a mean-field microkinetic model on RPBE//rev-vdW-DF2 (worse than guessing on published processes) run on thermal ALD of TiN on N/Ti-terminated TiN(100) from TiCpCl3, then (CH3)2NNH2, doses: 10 Pa for 2 s then 100 Pa for 10 s, with 5 s purges (remark: this model missed its lab check; the model lacks some of a nitride's states, so a lack of growth may be false; the model has no sink for the precursor's carbon, so any that stays limits growth; no growth of TiN; that may be false, as this functional puts deposition too far uphill) finished: net N growth per cycle (100 °C) = 0.00 atoms/nm², net Ti growth per cycle (100 °C) = 0.00 atoms/nm², net N growth per cycle (200 °C) = 0.00 atoms/nm², net Ti growth per cycle (200 °C) = 0.00 atoms/nm², net N growth per cycle (300 °C) = 0.00 atoms/nm², net Ti growth per cycle (300 °C) = 0.00 atoms/nm²
a mean-field microkinetic model on rev-vdW-DF2 (worse than guessing on published processes) run on thermal ALD of TaN on N-terminated ε-TaN(10-11) from Ta(N(CH3)2)5, then NH3, then H2, doses: 10 Pa for 2 s then 100 Pa for 10 s then 100 Pa for 10 s, with 5 s purges (remark: this model missed its lab check; the model lacks some of a nitride's states, so a lack of growth may be false; the model has no sink for the precursor's carbon, so any that stays limits growth; no growth of TaN; that may be false, as this functional puts deposition too far uphill) finished: net N growth per cycle (100 °C) = 0.00 atoms/nm², net Ta growth per cycle (100 °C) = 0.00 atoms/nm², net N growth per cycle (200 °C) = 0.00 atoms/nm², net Ta growth per cycle (200 °C) = 0.00 atoms/nm²